Ge3Si3N8 [Pm] / PET-OMAD-S (machine-learned potential) / volume per atom 11 Å^3/atom